formula, theory, remark, result
film of RuAl(111) (Pm-3m) on HfSe2(0001) (P-3m1), r2SCAN+rVV10, -, minimum atom–atom distance between film and substrate 2.33 angstrom; interface dipole potential -0.29 eV
"P-4m2 AlInP2(100) [zincblende (110)] on P-4m2 InGaAs2(100) [zincblende (110)], fit 2", r2SCAN+rVV10, -, reversible work per unit area to separate the interface into two free surfaces 1.83 J m-2; d_min across the interface 2.39 angstrom; interface dipole energy -0.01 eV
Cmc21 BaMgF4(010) on I4mm BaSrTi2O6(100) [perovskite (110)], r2SCAN+rVV10 with HSE06 band edges, -, VBO (BaMgF4 relative to BaSrTi2O6) -3.47 eV; CBO (BaMgF4 relative to BaSrTi2O6) 2.69 eV
film of Lu2O3(110) (Ia-3) on GaSb(110) (F-43m), r2SCAN+rVV10, -, work per unit area to separate the interface into two free surfaces 0.58 J m-2; minimum atom–atom distance between film and substrate 1.88 angstrom; interface dipole potential -1.08 eV
bilayer with MoTe2 on top of ZrNCl, r2SCAN+rVV10 with HSE06 band edges, -, CBO (MoTe2 relative to ZrNCl) 0.861 eV
a-Ca2La2O5/GaN heterojunction, r2SCAN with hybrid band edges, a learned potential made the glass, hole tunneling barrier 0.315 eV
P6222 NbSi2(0001) on P63/mmc SrCuAs(0001), r2SCAN+rVV10 with HSE06 band edges, this method failed a lab check: a barrier's change between two metals on one substrate, Schottky barrier Φ_n 0.79 eV; Schottky barrier Φ_p -0.26 eV
Rh(001)/monoclinic tungsten trioxide-type WO3(010) interface, r2SCAN+rVV10, -, film–substrate separation 1.55 angstrom
amorphous Zr0.8La0.2O1.9 on GaN, DFT (r2SCAN), a learned potential made the glass, density of the dielectric 5.464 g/cm³; ion-clamped dielectric constant of the insulator 4.407
NbN on ZnSe(001), r2SCAN with HSE06 band edges, this method failed a lab check: a barrier's change between two contacts on one III–V crystal; this method failed a lab check: a barrier's change between two nitrides or other such compounds on Si or Ge, Schottky barrier Φ_n 1.20 eV; Schottky barrier Φ_p 1.09 eV
In0.4375Ga0.5625As0.1875Sb0.8125/Al0.6875Ga0.3125As0.25Sb0.75 heterojunction on a (110) InAs substrate, HSE06 + spin-orbit coupling, -, CBO (Al0.6875Ga0.3125As0.25Sb0.75 relative to In0.4375Ga0.5625As0.1875Sb0.8125) 0.574 eV; VBO (In0.4375Ga0.5625As0.1875Sb0.8125 relative to Al0.6875Ga0.3125As0.25Sb0.75) 0.458 eV; calculated E_g(In0.4375Ga0.5625As0.1875Sb0.8125) 0.298 eV; calculated E_g(Al0.6875Ga0.3125As0.25Sb0.75) 1.330 eV
BaGe/Si(110), DFT (r2SCAN), -, interface energy E_int 0.54 J m-2
film of HfSiO4(110) (I41/amd) on TiC(100) (Fm-3m), r2SCAN+rVV10, this method missed its lab check, bulk static ε_r of the film material along the surface normal 11.4; surface-normal component of the film material's bulk electronic dielectric tensor 3.66
Pt(001) on B-ended TaB2(0001) (aluminium diboride structure), r2SCAN+rVV10, -, film–substrate separation 1.86 angstrom
Ru(0001)/lithium niobate-type LiNbO3(11−20) interface, r2SCAN+rVV10 with HSE06 band edges, -, Schottky barrier Φ_n 1.28 eV
ZnTe/AlSb on GaSb(110), HSE06 + spin-orbit coupling, -, VBO (ZnTe relative to AlSb) -0.457 eV; calculated E_g(ZnTe) 1.953 eV; calculated E_g(AlSb) 1.433 eV
"a-HfO2/crystalline IrPt interface, with 7 interfacial O atoms per nm²", DFT (r2SCAN), a learned potential made the glass, workfunction of the detached gate metal 6.669 eV; W_sep (unrelaxed) 1.663 J m-2
ScRu/AlN(0001), r2SCAN with HSE06 band edges, this method failed its lab check, Schottky barrier Φ_n 2.42 eV; Schottky barrier Φ_p 3.19 eV
GaAs0.125P0.875/GaP heterojunction on a (001) GaP substrate, HSE06 + spin-orbit coupling, -, CBO (GaP relative to GaAs0.125P0.875) 0.008 eV; VBO (GaAs0.125P0.875 relative to GaP) 0.116 eV; calculated E_g(GaAs0.125P0.875) 2.095 eV; calculated E_g(GaP) 2.218 eV
amorphous Ca0.8Sc0.2O1.1 on GaN, r2SCAN with hybrid band edges, a learned potential made the glass, hole tunneling barrier 0.86 eV
BaWO4(101) (I41/a)/Y3GaO6(110) (Cmc21), r2SCAN+rVV10 with HSE06 band edges, -, VBO (BaWO4 relative to Y3GaO6) -0.92 eV; CBO (BaWO4 relative to Y3GaO6) -0.14 eV
Ir(001) on Al2O3(11−20) (corundum structure), r2SCAN+rVV10, -, film–substrate separation 1.93 angstrom
bilayer with antimonene on top of HfS2, r2SCAN+rVV10 with HSE06 band edges, "unreliable, as it has next to no gap; this method failed a lab check: barrier for holes", VBO (HfS2 relative to antimonene) -1.822 eV
a-Y0.8Si0.2O1.6/1L-MoSe2 heterojunction, DFT (r2SCAN), a learned potential made the glass; this method failed its lab check, density of the dielectric 4.620 g/cm³; ion-clamped dielectric constant of the insulator 3.504